Simulation summary

With GGA-PBE, we obtain for rhombohedral C1 Ti1 V1 W1 (R3m) a formation energy of -0.21 eV/atom.

Calculations on tetragonal Ga1 La2 O6 Sc1 (P4/mmm) with GGA-PBE yield a mean electron effective mass of 0.71 m_e.

With PET-MAD-S 1.6 (machine-learned potential), we obtain for orthorhombic Pb2 S2 Se1 Sn2 Te1 (Pmm2) (+3% equibiaxial strain in (001)) a volume of 30.7 Å³/atom.

With rev-vdW-DF2, we obtain for alpha-Bi2SeO5 (-3% equibiaxial strain in (100)) a theoretical smallest direct gap of 2.777 eV.